DFT results

compound & symmetry & system & functional & mean density of states in a window of roughly ±0.4 eV centred on E$_F$ [states/eV per atom] \\
\hline
Sr-Sn-Bi compound Sr$_4$Sn$_2$Bi$_5$ & No. 2 & neutral vacant tin site, 33-atom host supercell & DFT-r2SCAN & 0.437 \\
CaZnSn & F-43m & neutral Ca-on-Sn antisite, 24-atom cell & DFT-HSE06 & 0.255 \\
zirconium nickel oxide (Zr$_3$NiO) & No. 63 & germanium replacing nickel, 1 in every 6 substituted & N12 & 0.713 \\
Ru-Ni-Ga compound Ru$_2$NiGa$_3$ & No. 123 & - & DFT-PBEsol & 0.604 \\